DFT results

| compound | space group | theory | largest spin moment on one atom [μB] |
|---|---|---|---|
| CrSI | No. 59 | r²SCAN+rVV10 | 3.079 |
| SrCrF6 | No. 225 | HSE12s | 2.079 |